At the HSE06@PBE level, the indium gallium aluminum nitride InGaAlN3 (Cm) shows a calculated band gap of 2.4 eV.